| Compound | Symmetry | System | Method | Energy change on hydrolysis to give HF [eV per H₂O] |
|---|---|---|---|---|
| Cs3MnF7 | P4/mbm | anion: F | HSE06 hybrid DFT | -0.60 |